Crystal, Space group, Case, Method, Remark, Result
C54 TiSi2, -, "Cd-on-Ti substitution, 1 in 12", HSE06, -, "near-Fermi-level density of states (DOS, window half-width ≈ 0.4 eV) 0.277 states/eV per atom"
(010)-oriented SrSnS2 surface, "Cm, No. 8", 8.8 Å film, HSE06, -, average distance from each atom to its closest neighbor 2.675 Å; z_max − z_min of the slab's atomic positions 5.881 Å; shortest nearest-neighbor distance 2.536 Å
laitakarite (Bi4Se3), "R-3m, No. 166", "Be-on-Bi substitution (3-fold site), 1 in 16", rVV10, "doubtful: the moment doesn't fit the electron count, so bands are partly filled on this k-mesh", total magnetization of the cell 0.525 μ_B; max. atomic spin moment m_s 0.050 μ_B
(11-20)-oriented RhPt2Ga2 surface, "P-3m1, No. 164", 8.2 Å film, HSE12, doubtful: it includes the strain energy of another functional's geometry, surface energy σ 1.66 J m-2
MoMn2Ga, P4/mmm, "(110) surface, 6.3 Å film", WC, doubtful, total magnetic moment per atom 1.33 μ_B/atom
MnS6F2, "C2/m, No. 12", "ultrathin sheet, 2 layers", LDA, not the ground state, E_vac − E_VBM 5.15 eV
ZrTiGe2Te2, "P4mm, No. 99", "Sc-on-Zr substitution, 1 in 4", HSE06, -, theoretical width of the largest electronic gap close to E_F 0.240 eV; theoretical occupied-unoccupied gap 0.000 eV
Al2Ga3P4As, Cm, -, PBEsol, doubtful: it relaxed to a cell whose proportions differ from the given one's by over 8%, volume per atom 20.7 A^3/atom
Sc3TaCo4, "P4/mmm, No. 123", "Pt-on-Co substitution (8-fold site), 1 in 16", r2SCAN, -, "near-Fermi-level density of states (DOS, window half-width ≈ 0.4 eV) 0.441 states/eV per atom; degree of spin polarisation around E_F 61.81 %; total magnetization of the cell 9.754 μ_B; max. atomic spin moment m_s 1.361 μ_B"
HfW2MoSi8, Fmmm, -, LDA, -, "near-Fermi-level density of states (DOS, window half-width ≈ 0.4 eV) 0.292 states/eV per atom"
RuNi6Zn, "P4/mmm, No. 123", -, r2SCAN, -, "near-Fermi-level density of states (DOS, window half-width ≈ 0.4 eV) 1.296 states/eV per atom"
Ba4Cu2O4IClBr2, "Amm2, No. 38", -, PBEsol, doubtful: it relaxed to a cell whose proportions differ from the given one's by over 8%, "near-Fermi-level density of states (DOS, window half-width ≈ 0.4 eV) 0.201 states/eV per atom; mixing energy relative to Ba2CuO2ClBr and Ba2CuO2IBr in the I4mm structure 6.151 meV atom⁻¹"
Ga4Al2N5As, "P3m1, No. 156", -, optB86b-vdW, -, "near-Fermi-level density of states (DOS, window half-width ≈ 0.4 eV) 0.099 states/eV per atom"
W5Mo2, "R-3m, No. 166", "neutral vacant W site (next to 4 Mo and 4 W), 28-atom cell", r2SCAN, -, mean radial shift ⟨Δr⟩ of the defect's first neighbours (negative if inward) -0.010 Å; largest atomic shift in the host crystal 0.032 Å
Ti3Nb3Rh4Cu4Al2, "Fmm2, No. 42", -, PBEsol, -, formation energy from the elements -0.31 eV/atom
CsMnTe2, "P-1, No. 2", "Cd-on-Mn substitution, 1 in 8", r2SCAN, "doubtful: the moment doesn't fit the electron count, so bands are partly filled on this k-mesh", total magnetization of the cell 3.833 μ_B; max. atomic spin moment m_s 4.102 μ_B